First-principles data

Hf$_{0.25}$Zr$_{0.75}$O$_{2}$ (polar orthorhombic Pca2₁) doped with Sc on 12.5% of the cation sublattice and charge-balanced by vacancies on 3.12% of O sites, unstressed, one Zr$_{21}$Hf$_{7}$Sc$_{4}$O$_{62}$ special quasi-random structure, single-domain, long axis labelled 1, positive 3 along the polarization relative to the fluorite parent phase / DFT-PBEsol (remark: not checked against measurements) / piezoelectric constant e31: 1.23 C/m² / piezoelectric constant e32: -1.42 C/m² / piezoelectric constant e15: 0.09 C/m² / piezoelectric constant e24: 0.86 C/m²